Formula & Symmetry & System & Theory & Remark & Result \\
\hline
TiS2I2 & C2/m & - & rVV10 & doubtful & computed maximum bandgap in the neighbourhood of the Fermi energy 0.730 eV \\
Ba$_2$CdS$_3$ & Pnma & Sc$_{Ba}$ center (10-fold site), 1 of 16 replaced & r2SCAN+D3(BJ) & - & computed maximum bandgap in the neighbourhood of the Fermi energy 2.491 eV; computed HOMO-LUMO energy gap ΔE$_{HL}$ 0.000 eV \\
W$_2$SSe$_3$ & Imm2 & neutral Li$_{i}$ center, cell size N$_{atoms}$ = 24 & rVV10 & doubtful: the cells may differ in a second way, such as a distortion that only some of them made, so their differences needn't come from the stated change & computed maximum bandgap in the neighbourhood of the Fermi energy 0.736 eV \\
macedonite (PTO) & - & substitutional vanadium on the Ti site, 25% V-doped & evGW0@r2SCAN & - & computed maximum bandgap in the neighbourhood of the Fermi energy 2.049 eV; computed HOMO-LUMO energy gap ΔE$_{HL}$ 2.049 eV \\